Calculated properties

Compound  Symmetry  System  Method  Remark  Result
clean Pd(111)  -  surface Pd atom (bonded to 9 Pd, and to C of the adsorbate; 0.1 Å above the adsorbate-free surface's top heavy atom; one of 4 alike) beside the adsorbed product of the step CoCp(CO)2 → Co(C5H5)(CO)* + CO*, at a coverage of 0.95/nm²  r2SCAN ΔSCF on r2SCAN+rVV10 geometries  its lab check passed, but had no case like this; may be in another magnetic state; the product may have lower forms  EB(Pd 3d5/2) (EF = 0, calibrated to one experimental line) 335.55 eV; EB(Pd 3d5/2) − EB(substrate Pd 3d5/2) 0.46 eV; initial-state Pd 3d5/2 chemical shift referenced to the substrate signal -0.02 eV; final-state (screening) contribution to the Pd 3d5/2 binding energy shift from the substrate line 0.48 eV
hexagonal La2O3  P-3m1  Si on La's site next to Y on La's site, charge 0, spin 1/2, about Cs symmetry, nucleus: La with 7 O at 2.35 to 2.76 Å, 3.98 Å from the atom with the most spin, mean of 2 alike  PBEsol on HSE06 geometries  this charge is never the stable one; the isotropic part lacks core polarization  isotropic part of the ¹³⁹La hyperfine tensor 26.9 MHz; lanthanum-139 axial hyperfine parameter b (with A∥ = a + 2b) -0.45 MHz
vacuum-separated HfO2 (100) slab containing 6 cation planes and constructed from the non-centrosymmetric orthorhombic structure (space group Pca2_1)  -  polar axis ∥ c, uncapped, 1×2 cell, Hf-site Sc doping in the surface cation plane, 2 Sc and 1 O vacancy per 51 Å²  r2SCAN on r2SCAN+rVV10 geometries  the same calculation in r2SCAN+rVV10 missed its lab check; the doped film is only metastable with the dopants in the middle; includes a rearrangement of a face with the dopants in the middle  ΔE_seg from the slab center, negative if favorable -0.633 eV per Sc
fluorinated rutile GeO2(110), with 5.6 terminal F and 5.6 bridging F per nm²  -  recoil ejection of Ge from the surface, kick along the outward normal to the Ge atom, which has 4 Ge-O and 2 Ge-F bonds to the surface and lies 1.96 Å below the highest atom, 1.07 nm² cell at 0 K, one trajectory after a recoil of 17.16 eV, the departing fragment being the kicked atoms with any ligands that hung on them, less any that have broken away  r2SCAN molecular dynamics  -  restoring (binding) force on the ejecting fragment at 8.17 fs 11.07 eV/Å; restoring (binding) force on the ejecting fragment at 18.05 fs 8.32 eV/Å; restoring (binding) force on the ejecting fragment at 30.18 fs 2.63 eV/Å; restoring (binding) force on the ejecting fragment at 42.24 fs 2.25 eV/Å; restoring (binding) force on the ejecting fragment at 58.76 fs 1.71 eV/Å; restoring (binding) force on the ejecting fragment at 76.75 fs 0.27 eV/Å
monoclinic ZrO2  -  iridium-on-zirconium substitution, M_tot = 1 μ_B at q = -2, M_tot = 0 μ_B at q = -3  HSE06 + one-dimensional multiphonon theory  one charge is never the lowest (negative U); such values missed their lab check badly, and real capture can be far faster  direct multiphonon electron capture cross-section at 300 K, charge state -2 2.8e-19 cm²; direct multiphonon electron capture cross-section at 150 K, charge state -2 1.5e-20 cm²; direct multiphonon electron capture cross-section at 450 K, charge state -2 1.2e-18 cm²; Cn (300 K, direct multiphonon capture, defect charge q = -2 before capture) 1.9e-12 cm³/s; thermal activation energy of σn near 300 K, electron capture at q = -2 0.10 eV
RuH2(PF3)4(ads) → RuH(PF3)4(ads) + H(ads) on Al-terminated RuAl(100) at an H precoverage of 13.6 nm⁻²  -  surface cell area 1.61 nm²  harmonic transition-state theory on rev-vdW-DF2  this method missed its lab check on clean surfaces' barriers; any barrier to entering the layer is left out; only an estimate, as no saddle converged; may be too fast, as any rise to the separated fragments isn't counted  base-10 logarithm of the reaction probability per incident gas molecule at 300 °C, if not blocked by the layer 0.0
Cl-covered Ge(110)  -  reaction GeCl2(g) + Cl* → GeCl3* (insertion in a surface bond) at a surface Ge atom, 1.36 nm² cell  transition-state theory on rev-vdW-DF2//r2SCAN+rVV10  not checked against measurements; includes the strain of a crowded layer  log10 of the reaction rate per free site in s⁻¹ from the gas at 1 Torr and 300 °C -5.7; log10 of the reaction rate per free site in s⁻¹ from the gas at 1 Torr and 400 °C -4.7; log10 of the reaction rate per free site in s⁻¹ from the gas at 1 Torr and 500 °C -4.0; log₁₀ of the first-order rate constant for reaction from the adsorbed state, in s⁻¹, at 300 °C 1.5; log₁₀ of the first-order rate constant for reaction from the adsorbed state, in s⁻¹, at 400 °C 2.9; log₁₀ of the first-order rate constant for reaction from the adsorbed state, in s⁻¹, at 500 °C 4.0
adsorbed CH3 on Al-terminated Al3Ti(110) carrying 10.7 pre-adsorbed C per nm²  -  surface cell area 1.4 nm²  optB88-vdW//rev-vdW-DF2  the same calculation in rev-vdW-DF2 missed its lab check on clean surfaces; the surface itself rearranges; the layer rearranges into a lower form than its reference; the layer has a lower arrangement that the search missed; may include a further rebuilding of the surface  Ead (negative = bound) -2.97 eV; shift in adsorption energy vs. the clean surface (positive if weaker) -1.02 eV
reaction Co(CO)4* → Co(CO)3* + CO* on Al/Co-terminated CoAl(110) precovered with 2.2 CH3CH(CH2)CH3 per nm²  -  surface cell area 0.91 nm²  harmonic transition-state theory on RPBE//rev-vdW-DF2  it may split as it lands; may be too fast, as any rise to the separated fragments isn't counted  log10 of the rate constant of the forward reaction in s⁻¹ at 200 °C 12.3; log10 of the rate constant of the forward reaction in s⁻¹ at 300 °C 12.3; log10 of the rate constant of the forward reaction in s⁻¹ at 400 °C 12.4
hexagonal BN  -  carbon–carbon defect pair (C_N–C_B), at the measured lattice, charge -1, spin 1/2, about C2v symmetry, nucleus: B with 3 N at 1.44 to 1.46 Å, 4.35 Å from the atom with the most spin  r2SCAN on HSE06 geometries  -  ¹¹B nuclear quadrupole coupling eQV_zz/h 3.62 MHz; Voronoi spin population of the atom 0.015 electrons
amorphous In-Zn oxide (In:Zn = 1:3)  -  In atom (bonded to 6 O; 3.99 Å from the defect) at an O vacancy holding one H (charge -1; as H on metal; the missing O was bonded to 3 In and 1 Zn; nearest metals In at 1.6 Å, In at 2.0 Å, Zn at 2.3 Å, In at 2.7 Å and In at 3.6 Å)  DFT (r2SCAN)  not checked against measurements; a learned potential made the glass; it may ionize in a larger cell; metals trap two of the electrons, and in HSE06 such forms are almost never as stable as charge +1; without the cell's charged background, about 0.2 eV higher per unit of positive charge; with the core hole its sign may differ  initial-state ΔBE(In 1s) vs. the In mean in the defect-free film -0.52 eV; defect-induced initial-state shift in the In 1s binding energy of the same atom 0.05 eV
sinoite (Si2N2O)  -  titanium-on-silicon substitution, M_tot = 1 μ_B at q = -1, M_tot = 2 μ_B at q = -2  HISS  one charge is never the lowest (negative U); such barriers missed their lab check, and real ones can be far lower  height of the crossing point above the initial-state minimum in the configuration coordinate diagram, electron capture at q = -1 0.06 eV; nonradiative electron capture barrier in the Marcus approximation, charge state -1 before capture 0.06 eV
additional C atom in a-W36Si14N50  -  in one cell, at the highest saddle of the easiest endless path, with nearby atoms N 1.29, W 2.18, W 2.28 Å away  DFT (r2SCAN)  a learned potential made the glass; no mode is imaginary here, as the unstable one also moves the host  lowest of the three local vibrational mode (LVM) frequencies of C in the frozen host 337 cm^-1; frequency of the second-lowest of the three carbon vibrational modes with the host held fixed 602 cm^-1; vibrational frequency ν_max of C (highest of 3 modes, fixed host) 994 cm^-1
wurtzite ZnO  P63mc  Li on Zn's site next to S on O's site, charge 0, spin 1/2, about Cs symmetry, nucleus: O with 1 Li at 1.87 Å and 3 Zn at 1.94 to 1.95 Å, 3.19 Å from the atom with the most spin, mean of 2 alike  DD-PBE0 on HSE06 geometries  this charge is never the stable one  isotropic ¹⁷O hyperfine constant A_iso -9.33 MHz; axial component of the ¹⁷O hyperfine tensor, (A∥ − A_iso)/2 -8.61 MHz; electric quadrupole interaction constant eQV_zz/h of O-17 2.71 MHz; Voronoi spin population of the atom 0.050 electrons
amorphous phase of In-Ga-Zn-O with 3:1:1 cation stoichiometry  -  O atom (bonded to 4 In; 2.72 Å from the defect) at interstitial H (charge -1; as H on metal; nearest metals Ga at 1.8 Å, In at 1.9 Å, Zn at 3.0 Å, In at 3.4 Å and In at 3.4 Å)  HSE06 on r2SCAN geometries  such values missed their lab check; a learned potential made the glass; usually not the lowest form at this charge  C_Q(¹⁷O) 2.46 MHz
amorphous phase of In-Ga-Zn-O with 3:2:1 cation stoichiometry  -  In atom (bonded to 5 O; 3.88 Å from the defect) at an O vacancy with one H 2.8 Å away (charge -1; as H on metal; the missing O was bonded to 4 In; the metals nearest to the vacant site are In at 1.7 Å, In at 2.0 Å, In at 2.2 Å, In at 2.4 Å and Ga at 3.4 Å)  DFT (r2SCAN)  such values missed their lab check, which had only other elements; a learned potential made the glass; it may ionize in a larger cell; metals trap two of the electrons, and in HSE06 such forms are almost never as stable as charge +1  ¹¹⁵In quadrupole coupling C_Q (eQV_zz/h) 239 MHz; ηQ 0.68